Crystal; Symmetry; Case; Functional; Remark; Surface formation energy [J/m2]
PbSnS2; Pmmn; (010) surface, 5.8 Å film; HSE06; doubtful: it includes the strain energy of another functional's geometry; 0.01